Relaxed structures from a DFT study of Sn on Zn's site at the threading screw (c-type) dislocation in ZnO (P63mc)

They can include metastable forms and reference structures, such as a clean host or a free molecule. Learned potentials proposed many of the starting structures, and made any amorphous part.

The defect in the dipole's cell (O336SnZn335, charge +1, net moment 1 μB), relaxed in r2SCAN:
672
Lattice="17.7143 -19.567 2.6031 20.9673 19.567 -2.603 0 0 10.4225" pbc="T T T"
O 27.648 12.122 -1.496
O 18.055 12.1 -1.403
O 16.484 14.869 -1.408
O 21.238 12.124 -1.272
O 24.448 12.127 -1.303
O 19.625 14.959 -1.171
Zn 14.756 10.237 -1.061
O 22.84 14.951 -1.116
Zn 16.399 7.477 -0.856
Zn 27.702 10.244 -0.914
Zn 16.392 12.976 -0.864
O 21.203 17.768 -0.86
Zn 26.098 7.434 -0.767
Zn 18.012 10.229 -0.795
Zn 19.62 7.432 -0.668
Zn 21.235 10.243 -0.68
Zn 24.47 10.246 -0.718
Zn 26.09 13.045 -0.712
Zn 19.615 13.051 -0.657
Zn 18.001 4.65 -0.578
Zn 22.862 7.441 -0.637
Zn 22.85 13.045 -0.605
Zn 17.988 15.851 -0.562
Zn 24.508 4.64 -0.513
Zn 21.247 4.65 -0.469
Zn 21.228 15.842 -0.421
Zn 19.642 1.879 -0.225
Zn 22.898 1.873 -0.201
O 5.118 4.649 -0.12
O 32.158 1.883 -0.039
Zn 1.85 0.906 0.076
Zn 5.1 0.895 0.081
Zn 37.258 0.901 0.111
O 8.301 4.77 0.081
Zn 14.606 -0.883 0.185
Zn 24.468 -0.881 0.177
Zn 8.304 0.851 0.181
Zn 33.873 0.93 0.194
O 9.766 2.123 0.164
O 34.004 4.645 0.215
O 29.215 -2.07 0.309
Zn 27.703 -0.787 0.346
O 9.991 7.455 0.422
Zn 16.344 -3.657 0.521
Zn 6.721 3.664 0.492
Zn 26.024 -3.653 0.623
O 11.648 4.642 0.601
O 11.595 10.259 0.582
O 30.935 -4.629 0.746
Zn 11.541 1.539 0.745
O 30.783 4.647 0.717
O 13.215 7.462 0.788
Zn 13.129 -3.581 0.855
Zn 32.455 3.59 0.922
Zn 9.827 3.917 0.919
Zn 8.278 6.571 0.856
O 29.24 7.449 0.925
O 14.81 10.27 0.92
Zn 27.592 -6.591 0.988
O 8.275 -4.611 1.081
Zn 29.124 -3.911 1.104
O 32.688 -1.96 1.114
Zn 30.831 -1.688 1.138
O 13.45 1.992 1.078
O 14.839 4.693 1.137
O 16.43 7.465 1.123
O 27.63 10.246 1.064
O 16.412 13.081 1.111
Zn 11.562 -6.49 1.237
O 9.95 -1.71 1.189
O 27.634 4.606 1.197
Zn 11.539 6.517 1.218
O 26.033 7.435 1.208
O 18.027 10.266 1.182
O 19.621 7.429 1.311
O 22.833 7.437 1.344
O 21.225 10.264 1.299
O 24.431 10.269 1.26
O 19.62 13.098 1.322
O 26.036 13.092 1.269
Zn 9.949 -9.316 1.379
Zn 30.857 -6.532 1.35
O 5.096 -4.614 1.393
O 29.326 1.686 1.372
O 18.002 4.606 1.402
Zn 30.916 6.497 1.361
Zn 13.139 9.328 1.392
O 22.826 13.087 1.373
O 18.007 15.924 1.417
Zn 9.969 -3.687 1.499
O 21.227 4.61 1.512
O 24.454 4.607 1.471
Zn 29.302 9.318 1.539
Zn 8.347 -6.507 1.607
O 6.702 -1.807 1.567
Zn 29.319 3.687 1.632
Zn 14.742 12.126 1.553
O 21.22 15.897 1.556
Zn 32.527 -3.863 1.679
O 3.482 -1.806 1.724
O 35.671 -1.767 1.666
O 16.363 1.768 1.665
O 26.082 1.796 1.687
Zn 13.15 3.822 1.652
Zn 27.698 6.51 1.722
Zn 14.757 6.581 1.655
Zn 16.37 9.34 1.704
Zn 27.664 12.085 1.744
O 19.605 1.803 1.756
O 22.852 1.803 1.782
Zn 26.065 9.31 1.804
Zn 17.99 12.12 1.83
Zn 16.365 14.915 1.808
Zn 17.978 6.514 1.904
Zn 19.605 9.311 1.889
Zn 22.839 9.32 1.928
Zn 24.453 12.122 1.928
Zn 6.754 -3.738 1.993
Zn 16.34 3.72 1.995
Zn 21.222 6.519 2.014
Zn 24.462 6.519 1.965
Zn 21.216 12.12 1.958
O 17.935 -0.992 2.089
O 21.216 -0.98 2.096
O 1.852 0.984 2.059
O 5.122 0.987 2.069
O 37.252 0.999 2.093
Zn 26.103 3.742 2.095
Zn 19.59 14.923 2.061
Zn 22.833 14.911 2.115
Zn 3.505 -3.731 2.158
O 14.57 -1.047 2.219
O 24.49 -0.983 2.162
Zn 11.061 -0.645 2.248
O 8.35 1.015 2.181
O 33.878 1.094 2.224
Zn 19.591 3.731 2.185
Zn 22.843 3.733 2.211
Zn 8.257 -0.923 2.263
Zn 34.03 -0.888 2.268
Zn 14.638 0.959 2.285
O 19.572 -14.918 2.423
O 19.578 -3.75 2.375
O 22.833 -3.748 2.416
Zn 5.113 -0.955 2.425
O 27.759 -1.021 2.359
Zn 30.433 0.636 2.443
Zn 27.622 0.932 2.422
Zn 21.205 17.694 2.369
O 16.3 -14.92 2.511
O 16.324 -3.751 2.499
Zn 1.87 -0.947 2.468
Zn 37.302 -0.94 2.46
Zn 17.968 0.948 2.459
Zn 21.218 0.952 2.505
Zn 24.462 0.963 2.516
O 6.747 3.755 2.482
O 17.954 -12.134 2.619
O 21.203 -12.123 2.594
O 19.583 -9.326 2.636
O 17.964 -6.528 2.609
O 21.203 -6.526 2.566
O 26.079 -3.745 2.607
O 24.422 -12.085 2.721
O 16.347 -9.338 2.748
O 22.817 -9.309 2.679
O 24.453 -6.53 2.685
O 11.544 1.119 2.686
O 14.708 -12.118 2.807
O 14.722 -6.57 2.81
O 13.079 -3.794 2.842
Zn 19.572 -1.827 2.808
Zn 22.828 -1.825 2.847
Zn 3.487 1.826 2.787
O 8.346 6.564 2.832
O 26.07 -9.336 2.877
Zn 16.297 -1.805 2.852
Zn 6.711 1.823 2.902
Zn 35.643 1.83 2.875
O 9.95 3.848 2.871
O 32.433 3.84 2.905
Zn 17.957 -15.882 2.992
Zn 21.196 -15.889 2.979
O 13.097 -9.318 3.011
O 27.679 -6.551 2.964
Zn 26.06 -1.817 3.004
O 30.903 -1.121 3.012
O 9.985 9.314 3.029
O 11.46 -12.116 3.122
Zn 17.97 -4.621 3.122
Zn 21.191 -4.625 3.078
O 29.277 -3.773 3.074
Zn 5.093 4.625 3.1
Zn 14.72 -15.897 3.161
Zn 19.587 -13.087 3.171
Zn 22.804 -13.089 3.224
Zn 19.589 -7.446 3.229
O 11.488 -6.504 3.216
Zn 24.41 -4.63 3.192
Zn 9.817 1.916 3.207
O 11.601 6.493 3.201
Zn 16.36 -13.089 3.273
Zn 17.987 -10.278 3.293
Zn 21.195 -10.268 3.263
Zn 16.388 -7.46 3.344
Zn 22.798 -7.435 3.271
O 30.92 -6.489 3.334
Zn 14.773 -4.671 3.313
O 30.845 6.514 3.343
Zn 24.393 -10.242 3.392
O 9.88 -9.309 3.357
Zn 13.197 -1.932 3.404
Zn 8.251 4.675 3.386
Zn 34.138 4.7 3.377
O 13.204 9.292 3.372
Zn 13.136 -13.074 3.522
Zn 14.764 -10.258 3.476
Zn 26 -7.467 3.469
Zn 27.565 -4.677 3.512
O 9.764 -3.834 3.468
Zn 29.155 -1.879 3.517
Zn 32.575 1.996 3.477
O 29.244 9.32 3.519
O 14.817 12.106 3.531
Zn 13.163 -7.448 3.639
O 8.247 -6.545 3.587
O 13.144 3.583 3.62
O 29.104 3.857 3.595
O 14.791 6.457 3.629
Zn 9.923 7.436 3.64
Zn 27.639 -10.25 3.654
O 32.524 -3.653 3.651
O 27.603 6.563 3.701
O 16.412 9.284 3.682
O 27.628 12.113 3.722
Zn 11.55 -10.262 3.79
Zn 29.245 -7.443 3.785
Zn 11.543 -4.617 3.809
O 26.021 9.329 3.782
Zn 11.535 10.243 3.817
O 18.033 12.104 3.806
O 16.446 14.92 3.781
Zn 11.476 4.634 3.854
Zn 30.895 4.628 3.913
O 18.007 6.462 3.882
O 24.428 6.478 3.947
O 19.627 9.285 3.867
O 22.831 9.303 3.907
O 21.231 12.124 3.938
O 24.438 12.146 3.906
Zn 9.948 -7.451 4.004
Zn 30.834 -4.642 3.972
O 6.676 -3.645 3.982
O 11.347 -1.376 3.961
O 16.379 3.645 3.972
O 21.224 6.476 3.992
Zn 13.123 7.433 4.037
O 19.621 14.945 4.042
O 3.464 -3.672 4.137
O 30.716 1.504 4.071
O 26.033 3.649 4.085
Zn 29.304 7.459 4.138
O 22.84 14.957 4.096
O 8.179 -0.791 4.244
O 19.601 3.674 4.163
O 22.821 3.671 4.19
Zn 14.752 10.232 4.154
Zn 9.557 -2.14 4.339
Zn 32.387 -1.803 4.3
O 34.071 -0.783 4.28
O 14.619 0.843 4.284
Zn 12.774 1.724 4.338
Zn 14.691 4.605 4.328
Zn 27.685 10.238 4.306
Zn 16.376 13.02 4.328
Zn 8.271 -4.759 4.362
O 1.851 -0.886 4.447
O 5.057 -0.875 4.404
O 37.305 -0.876 4.438
O 27.539 0.792 4.406
O 17.947 0.892 4.436
Zn 16.353 7.426 4.352
Zn 17.986 10.226 4.409
O 21.219 17.761 4.351
O 21.2 0.894 4.484
O 24.417 0.877 4.495
Zn 28.889 2.178 4.487
Zn 27.608 4.787 4.479
Zn 19.59 7.432 4.539
Zn 26.04 7.491 4.451
Zn 21.216 10.243 4.531
Zn 24.445 10.27 4.496
Zn 26.081 13.06 4.501
Zn 5.102 -4.652 4.619
Zn 17.944 4.636 4.635
Zn 22.83 7.451 4.576
Zn 19.603 13.039 4.556
Zn 22.838 13.053 4.609
Zn 21.204 4.655 4.741
Zn 24.44 4.66 4.696
Zn 17.98 15.824 4.656
O 16.354 -1.87 4.841
O 19.602 -1.871 4.79
O 22.86 -1.878 4.829
Zn 35.648 -1.853 4.844
O 3.525 1.876 4.769
Zn 16.247 1.855 4.794
Zn 21.223 15.836 4.79
Zn 6.675 -1.869 4.888
O 6.821 1.862 4.886
O 35.724 1.904 4.858
O 17.95 -15.808 4.971
O 21.206 -15.817 4.959
Zn 3.47 -1.877 4.962
O 26.144 -1.881 4.995
Zn 19.559 1.877 4.978
Zn 22.805 1.883 5.022
Zn 26.007 1.893 5.005
O 14.7 -15.796 5.138
O 19.591 -13.037 5.149
O 17.965 -4.644 5.101
O 21.216 -4.649 5.058
O 10.152 1.881 5.138
O 5.154 4.639 5.083
O 22.828 -13.034 5.204
O 21.212 -10.239 5.242
O 19.593 -7.442 5.208
O 24.474 -4.654 5.175
O 16.343 -13.029 5.251
O 17.982 -10.254 5.27
O 16.379 -7.476 5.321
O 22.835 -7.437 5.25
O 14.788 -4.764 5.293
Zn 17.98 -0.885 5.312
Zn 21.218 -0.895 5.324
Zn 1.897 0.903 5.288
Zn 5.153 0.894 5.298
Zn 37.349 0.902 5.317
Zn 17.945 -17.731 5.398
O 24.442 -10.234 5.368
O 26.069 -7.467 5.445
O 13.323 -2.116 5.38
Zn 24.459 -0.891 5.386
Zn 14.78 -0.84 5.399
Zn 8.497 0.887 5.384
O 32.755 2.211 5.439
O 8.413 4.646 5.355
O 34.169 4.824 5.355
O 13.11 -12.973 5.495
O 14.731 -10.218 5.454
O 27.698 -4.682 5.483
O 29.455 -1.881 5.539
Zn 34.173 0.883 5.451
O 13.097 -7.446 5.622
Zn 19.593 -3.672 5.608
Zn 22.819 -3.682 5.645
Zn 27.686 -0.835 5.589
O 10.007 7.438 5.62
Zn 19.587 -14.942 5.654
Zn 16.362 -3.657 5.711
Zn 6.746 3.659 5.723
Zn 16.363 -14.935 5.751
Zn 21.198 -12.123 5.826
O 11.491 -10.245 5.771
O 29.326 -7.456 5.766
Zn 17.991 -6.475 5.834
Zn 21.201 -6.481 5.799
O 11.442 -4.633 5.806
O 11.64 4.639 5.827
O 11.596 10.239 5.795
Zn 17.991 -12.133 5.852
Zn 19.596 -9.301 5.868
Zn 22.801 -9.295 5.916
Zn 24.422 -6.49 5.919
Zn 26.034 -3.677 5.851
O 30.81 4.644 5.918
Zn 14.786 -12.097 6.025
Zn 24.392 -12.11 5.967
Zn 16.402 -9.324 5.981
O 9.875 -7.45 5.987
O 30.96 -4.651 5.952
Zn 11.55 -1.534 5.958
Zn 30.97 1.745 6.046
O 13.205 7.439 6.013
Zn 26.025 -9.33 6.107
Zn 14.809 -6.569 6.06
Zn 13.262 -3.912 6.132
Zn 9.963 3.581 6.065
Zn 8.333 6.485 6.051
O 29.234 7.478 6.123
O 14.81 10.248 6.132
Zn 13.162 -9.315 6.239
Zn 27.632 -6.54 6.185
Zn 32.665 4.003 6.227
O 8.254 -4.685 6.337
Zn 29.231 -3.761 6.27
O 9.644 -1.984 6.283
O 14.817 4.61 6.301
O 16.415 7.434 6.328
O 27.644 10.291 6.285
O 16.447 13.016 6.305
Zn 11.559 -12.117 6.365
Zn 11.551 -6.512 6.419
O 32.574 -1.801 6.368
O 13.139 1.713 6.41
O 29.025 2.035 6.422
O 26.019 7.481 6.429
O 18.032 10.234 6.386
O 27.606 4.714 6.454
Zn 11.526 6.488 6.456
Zn 30.909 6.538 6.539
O 19.624 7.423 6.519
O 21.23 10.265 6.511
O 24.43 10.289 6.474
O 19.63 13.091 6.536
O 26.051 13.112 6.48
Zn 9.951 -9.319 6.586
Zn 30.858 -6.527 6.59
O 5.093 -4.6 6.599
O 18.002 4.611 6.619
O 22.834 7.441 6.556
Zn 13.141 9.308 6.602
O 22.835 13.096 6.586
O 18.024 15.923 6.64
Zn 13.123 3.688 6.718
O 21.232 4.611 6.722
O 24.451 4.613 6.676
O 35.713 -1.81 6.836
O 16.389 1.812 6.792
Zn 14.746 6.504 6.828
Zn 29.31 9.346 6.752
Zn 14.755 12.109 6.753
O 21.234 15.902 6.768
Zn 8.335 -6.574 6.856
Zn 9.941 -3.817 6.857
Zn 32.479 -3.768 6.852
O 3.493 -1.799 6.944
O 6.732 -1.761 6.861
Sn 30.848 -0.806 6.862
Zn 16.369 9.312 6.905
O 19.609 1.81 6.961
O 22.857 1.806 7.003
O 26.101 1.778 6.975
Zn 29.29 3.877 6.994
Zn 27.685 6.607 6.979
Zn 26.072 9.358 7.026
Zn 18.017 12.079 7.041
Zn 16.437 14.824 7.034
Zn 17.977 6.519 7.113
Zn 19.616 9.302 7.101
Zn 22.846 9.324 7.14
Zn 24.468 12.143 7.141
Zn 6.753 -3.713 7.194
Zn 16.339 3.742 7.217
Zn 21.226 6.518 7.227
Zn 24.463 6.525 7.18
Zn 21.23 12.12 7.171
O 17.962 -0.978 7.3
O 21.223 -0.973 7.307
O 1.887 0.984 7.272
O 5.162 0.999 7.283
O 37.314 0.988 7.305
Zn 26.099 3.742 7.302
Zn 19.612 14.918 7.27
Zn 22.852 14.922 7.327
O 17.984 -17.679 7.379
Zn 3.504 -3.726 7.376
O 14.735 -1.008 7.402
O 24.481 -0.983 7.368
O 34.116 0.997 7.439
O 8.528 1.056 7.419
Zn 19.595 3.736 7.391
Zn 22.848 3.736 7.431
Zn 8.452 -0.951 7.486
Zn 34.148 -0.935 7.537
Zn 12.034 0.643 7.468
Zn 14.834 0.928 7.485
O 19.606 -14.914 7.634
O 19.59 -3.742 7.588
O 22.831 -3.748 7.625
O 27.781 -0.998 7.58
Zn 21.219 17.702 7.579
O 16.356 -14.898 7.73
O 16.339 -3.747 7.701
Zn 1.878 -0.945 7.684
Zn 5.125 -0.94 7.652
Zn 37.319 -0.95 7.667
Zn 17.976 0.962 7.657
Zn 21.219 0.958 7.718
Zn 24.475 0.961 7.742
Zn 27.825 1.042 7.666
O 6.765 3.757 7.702
O 17.982 -12.122 7.831
O 21.227 -12.128 7.806
O 19.598 -9.326 7.847
O 17.977 -6.524 7.815
O 21.211 -6.531 7.778
O 26.063 -3.742 7.83
O 24.463 -12.138 7.942
O 22.833 -9.328 7.893
O 24.449 -6.536 7.898
O 11.541 -1.117 7.906
O 14.769 -12.049 8.003
O 16.373 -9.314 7.958
O 14.743 -6.555 8.038
Zn 19.589 -1.82 8.027
O 30.944 1.025 7.964
Zn 3.522 1.833 7.996
O 8.361 6.57 8.026
O 26.068 -9.367 8.083
O 13.137 -3.841 8.084
Zn 16.371 -1.817 8.125
Zn 22.828 -1.827 8.061
Zn 6.797 1.809 8.051
Zn 35.746 1.836 8.149
O 10.013 3.799 8.053
Zn 17.993 -15.88 8.207
Zn 21.225 -15.889 8.189
O 13.105 -9.3 8.22
O 27.659 -6.617 8.158
O 29.224 -3.915 8.234
Zn 26.057 -1.801 8.199
O 32.499 3.817 8.167
O 9.979 9.313 8.242
Zn 17.986 -4.622 8.324
Zn 21.195 -4.63 8.291
Zn 5.113 4.619 8.323
Zn 14.765 -15.879 8.35
Zn 19.606 -13.086 8.384
Zn 22.82 -13.103 8.441
O 11.484 -12.091 8.35
Zn 19.596 -7.448 8.441
O 11.486 -6.483 8.402
Zn 24.398 -4.636 8.41
Zn 13.268 -1.912 8.43
Zn 32.636 1.873 8.441
O 11.6 6.505 8.437
Zn 16.384 -13.07 8.479
Zn 18 -10.272 8.508
Zn 21.205 -10.274 8.476
Zn 22.8 -7.45 8.483
Zn 8.314 4.668 8.523
O 30.849 6.487 8.521
Zn 24.405 -10.286 8.6
O 9.883 -9.277 8.568
Zn 16.411 -7.448 8.573
O 30.917 -6.518 8.568
Zn 14.833 -4.671 8.599
O 30.899 -1.634 8.639
Zn 9.898 1.935 8.613
O 13.205 9.308 8.582
Zn 14.788 -10.207 8.696
Zn 25.982 -7.503 8.676
Zn 27.523 -4.752 8.696
O 13.331 3.838 8.688
Zn 34.196 4.676 8.67
O 29.252 9.295 8.731
O 14.82 12.112 8.737
Zn 13.213 -12.948 8.761
Zn 13.163 -7.428 8.84
O 8.297 -6.448 8.831
O 32.614 -3.836 8.821
O 9.942 -3.578 8.826
Zn 29.007 -2.06 8.767
O 14.844 6.547 8.809
Zn 27.64 -10.273 8.863
Zn 9.921 7.437 8.861
O 16.431 9.32 8.886
Zn 11.553 -10.227 9.005
Zn 29.238 -7.46 8.998
O 29.323 3.567 8.95
Zn 11.549 4.615 9.025
O 27.669 6.454 8.95
O 26.049 9.291 9.001
Zn 11.53 10.239 9.024
Zn 11.611 -4.629 9.062
O 18.029 6.474 9.095
O 19.644 9.283 9.08
O 22.846 9.295 9.119
Zn 9.966 -7.424 9.238
Zn 30.837 -4.637 9.156
O 6.71 -3.636 9.172
O 11.75 1.385 9.176
O 16.423 3.649 9.207
Zn 30.984 4.637 9.165
O 21.248 6.472 9.205
O 24.456 6.462 9.157
Zn 13.141 7.445 9.228
O 26.09 3.642 9.277
O 3.489 -3.666 9.354
O 19.643 3.673 9.371
O 22.868 3.67 9.408
Zn 29.331 7.437 9.372
Zn 8.395 -4.6 9.531
Zn 32.6 -2.026 9.542
Zn 10.299 -1.719 9.543
O 8.462 -0.831 9.486
O 34.107 -0.811 9.515
O 14.925 0.796 9.466
Zn 6.738 -7.419 9.554
O 5.136 -0.883 9.629
O 37.312 -0.874 9.647
O 18.05 0.881 9.637
O 27.903 0.872 9.644
Zn 13.542 2.142 9.558
Zn 27.772 4.607 9.649
Zn 14.825 4.759 9.584
O 1.875 -0.888 9.663
O 21.273 0.894 9.697
O 24.541 0.89 9.719
Zn 29.794 1.747 9.729
Zn 5.145 -4.628 9.832
O 19.586 -1.867 10.009
O 22.866 -1.869 10.044
Zn 6.834 -1.846 9.993
O 3.477 1.876 9.978
O 6.731 1.879 10.04
O 16.284 -1.857 10.11
Zn 35.678 -1.858 10.103
Zn 16.427 1.872 10.114
Zn 26.226 1.862 10.111
O 35.564 1.863 10.135
O 17.97 -15.809 10.189
O 21.221 -15.81 10.169
Zn 3.518 -1.865 10.164
O 26.153 -1.853 10.19
O 14.721 -15.807 10.343
O 17.939 -4.637 10.307
O 21.205 -4.644 10.271
O 19.589 -13.029 10.363
O 22.828 -13.04 10.418
O 19.577 -7.434 10.421
O 24.462 -4.646 10.39
O 12.955 -1.876 10.361
O 16.343 -13.022 10.462
O 17.965 -10.236 10.486
O 21.203 -10.236 10.454
O 16.337 -7.434 10.548
O 22.823 -7.434 10.461
Zn 17.949 -0.889 10.529
Zn 21.214 -0.896 10.536
Zn 17.988 -17.732 10.619
O 24.43 -10.244 10.575
O 14.681 -4.645 10.569
O 13.123 -13.005 10.736
O 14.723 -10.217 10.673
O 26.037 -7.493 10.654
O 27.623 -4.756 10.678
O 13.081 -7.44 10.82
Zn 19.577 -3.673 10.819
Zn 16.381 -14.927 10.95
Zn 19.603 -14.934 10.866
Zn 22.809 -3.675 10.859
Zn 21.202 -12.121 11.038
O 11.489 -10.248 10.982
O 29.309 -7.457 10.983
Zn 21.191 -6.478 11.01
O 11.453 -4.637 11.033
Zn 17.99 -12.119 11.063
Zn 19.59 -9.295 11.08
Zn 22.797 -9.295 11.123
Zn 17.976 -6.467 11.054
Zn 24.411 -6.485 11.127
Zn 24.401 -12.123 11.167
Zn 16.384 -9.293 11.196
O 9.885 -7.443 11.214
Zn 14.793 -12.092 11.255
Zn 26.009 -9.35 11.321
Zn 14.752 -6.488 11.258
Zn 13.156 -9.3 11.454
Zn 11.556 -12.121 11.566
O 17.916 -17.691 12.601
